DFT results

Zn₃LaAs₃ (space group R-3, no. 148), (0001) surface; r²SCAN; surface energy 0.6 J m⁻²
Na₂Ge₂Se₅ (space group Cmcm, no. 63), (110) surface; r²SCAN+rVV10; surface energy 0.2 J m⁻²
BiSbO3 (space group P21/c), (100) surface; r²SCAN; surface energy 0.1 J m⁻²
Na2MoO4 (space group R-3), (11-20) surface; r²SCAN; surface energy 0.3 J m⁻²
In₅Pd₅Ni₁₀N₃ (space group P4/mmm, no. 123), (100) surface, no spin; r²SCAN; surface energy 1.4 J m⁻²
LaSF (space group P63/mmc), (20-21) surface; r²SCAN (remark: perhaps lowered by a distortion); surface energy 0.7 J m⁻²
Rb4BaCaH8 (space group Pmna), (011) surface; r²SCAN; surface energy 0.2 J m⁻²
BiYO₄ (space group P2/c, no. 13), (110) surface; r²SCAN; surface energy 1.0 J m⁻²
Cr₃B₂ (space group Cmmm, no. 65), (131) surface, no spin; r²SCAN; surface energy 3.5 J m⁻²
OsIrSiP7 (space group Pc), (011) surface; r²SCAN (remark: may be polar); surface energy 1.5 J m⁻²
In₄AsP₃ (space group I-42m, no. 121), (102) surface; r²SCAN; surface energy 0.7 J m⁻²
Sn₂GaBr₅ (space group Cmcm, no. 63), (113) surface; r²SCAN; surface energy 0.0 J m⁻²
Cu3Ge2Nb2O12 (space group C2/m), (100) surface; r²SCAN+U; surface energy 1.5 J m⁻²
MnFeSi (space group P-62m), (0001) surface; r²SCAN; surface energy 2.0 J m⁻²
Co₂LaB₂ (space group I4/mmm, no. 139), (001) surface, no spin; r²SCAN+rVV10; surface energy 1.8 J m⁻²
Pt₂Sc (space group I4₁/amd, no. 141), (001) surface; r²SCAN; surface energy 1.9 J m⁻²